Q: What does HSE06 give for substitutional F at the O site in amorphous Ga2O3 (at the position of a host O atom formerly bound to Ga (1.86 Å), Ga (1.89 Å) and Ga (1.96 Å)) (remark: a learned potential made the glass; not checked against measurements; one site in one model; includes a lasting rearrangement of the glass)?
A: The trap depth Ec − Et (-/+) is -0.08 eV.

Task: estimate the HSE06-D3(BJ)//r²SCAN+rVV10 result for the reaction SnH2* → Sn* + H2(g) (elimination from an adsorbed fragment; the group's H leaves with one of its own H atoms) bridging neighbouring atoms of two dimers in one row (Ge and Ge) on otherwise H-terminated Si(001)-(2×1) with a top layer of Ge (in-plane supercell area 2.36 nm²) (remark: not checked against measurements).
Answer: net reaction energy to the desorbed, separated products 0.55 eV, energy of reaction to the adsorbed products (desorption not included) 0.41 eV and energy required to desorb the gaseous product 0.14 eV

Task: estimate the r²SCAN result for an antimony-for-nitrogen substitution (Sb_N) in wurtzite GaN (P63mc, hexagonal) (net spin moment: 1 μB for charge +3, 2 μB for charge +2) (remark: the spin is unsure; one charge would lose its carrier to a band).
Answer: configuration-coordinate difference ΔQ between the q = +3 and q = +2 equilibrium geometries 6.70 amu^½ Å and maximum displacement of any atom between the q = +3 and q = +2 geometries 0.56 angstrom

Task: estimate the B2GP-PLYP-D3(BJ)//ωB97X-D3(BJ) result for the gas-phase ion-pair formation e⁻ + Si(NHtBu) → Si⁻ + NHtBu⁺ (rearranged) + e⁻ (remark: not checked against measurements).
Answer: thermodynamic threshold (T = 0 K) 7.85 eV